{"formula": "Hf6MoPt", "sg": "I4/mmm", "xc": "r2SCAN meta-GGA", "reflectivity at 450 nm [%]": 54, "reflectivity at 550 nm [%]": 51, "reflectivity at 633 nm [%]": 50, "reflectivity at 650 nm [%]": 51}
{"formula": "lanthanum copper aluminum germanide (LaCu₂AlGe)", "sg": "P4/nmm, #129", "xc": "r2SCAN meta-GGA", "reflectivity at 450 nm [%]": 47, "reflectivity at 550 nm [%]": 46, "reflectivity at 633 nm [%]": 49, "reflectivity at 650 nm [%]": 48}
{"formula": "Sc5HfRh6", "sg": "Cmmm", "xc": "r2SCAN meta-GGA", "reflectivity at 450 nm [%]": 31, "reflectivity at 550 nm [%]": 40, "reflectivity at 633 nm [%]": 55, "reflectivity at 650 nm [%]": 57}
{"formula": "Ba₅P₅I₃", "sg": "C2/m, #12", "xc": "r2SCAN+rVV10", "reflectivity at 450 nm [%]": 25, "reflectivity at 550 nm [%]": 20, "reflectivity at 633 nm [%]": 21, "reflectivity at 650 nm [%]": 20}
{"formula": "magnesium nickel boride (MgNiB₄)", "sg": "Cmmm, #65", "xc": "r2SCAN meta-GGA", "reflectivity at 450 nm [%]": 40, "reflectivity at 550 nm [%]": 41, "reflectivity at 633 nm [%]": 40, "reflectivity at 650 nm [%]": 40}
{"formula": "Pd8Ge2Sb", "sg": "C2/m", "xc": "r2SCAN meta-GGA", "reflectivity at 450 nm [%]": 48, "reflectivity at 550 nm [%]": 55, "reflectivity at 633 nm [%]": 56, "reflectivity at 650 nm [%]": 57}
{"formula": "Zr-Ti-Co-Pd compound Zr₂Ti₅Co₂Pd", "sg": "P4/mbm, #127", "xc": "r2SCAN meta-GGA", "reflectivity at 450 nm [%]": 53, "reflectivity at 550 nm [%]": 55, "reflectivity at 633 nm [%]": 57, "reflectivity at 650 nm [%]": 57}
{"formula": "Sr2LaGe6", "sg": "P6/mmm", "xc": "r2SCAN meta-GGA", "reflectivity at 450 nm [%]": 51, "reflectivity at 550 nm [%]": 55, "reflectivity at 633 nm [%]": 55, "reflectivity at 650 nm [%]": 54}